Calculations on an O atom (bonded to 4 In; 2.88 Å from the defect) at an O vacancy holding one H (charge +1; as H on metal; the missing O was bonded to 3 In; nearest metals In at 2.0 Å, In at 2.3 Å, In at 2.4 Å, In at 3.1 Å and In at 3.2 Å) in amorphous In-Zn oxide (In:Zn = 2:1) with r2SCAN (remark: such values missed their lab check; a learned potential made the glass; the structure isn't a minimum in HSE06) yield a ¹⁷O quadrupole coupling constant (C_Q) of -2.73 MHz and an EFG asymmetry parameter η of 0.09.
Calculations on an O atom (bonded to 4 In; 3.32 Å from the defect) at an O vacancy holding one H (charge +1; as H on metal; the missing O was bonded to 4 In; nearest metals In at 2.2 Å, In at 2.3 Å, In at 2.3 Å, In at 2.6 Å and In at 3.9 Å) in In₂O₃ in the amorphous phase with r2SCAN (remark: such values missed their lab check; a learned potential made the glass) yield a ¹⁷O quadrupole coupling constant (C_Q) of 2.12 MHz and an EFG asymmetry parameter η of 0.35.
With HSE06 on r2SCAN geometries, we obtain for an O atom (bonded to 3 Ga; 1.71 Å from the defect) at interstitial H (charge +1; as a hydroxyl; nearest metals Ga at 2.2 Å, Ga at 2.5 Å, In at 2.6 Å, Ga at 2.8 Å and Ga at 3.0 Å) in a-In-Ga-O (cation ratio In:Ga = 1:5) (remark: such values missed their lab check; a learned potential made the glass) a ¹⁷O quadrupole coupling constant (C_Q) of 4.59 MHz.
With HSE06 on r2SCAN geometries, we obtain for an O atom (bonded to 2 In and 1 Ga at 1.80 to 2.11 Å) in amorphous In-Ga oxide (In:Ga = 2:1) (defect-free, quenched sample 6) (remark: such values missed their lab check; a learned potential made the glass) a ¹⁷O quadrupole coupling constant (C_Q) of 5.95 MHz.